[LDA] InAlAsSb in P3m1, neutral As-on-Sb antisite (next to 4 In), 32-atom cell, from the pure elements (remark: doubtful: it includes the strain energy of another functional's geometry): defect formation energy = -0.34 eV
[MACE-MPA-0 (machine-learned potential)] NbNi₄Al₅ in No. 123: volume = 12.9 Å³ per atom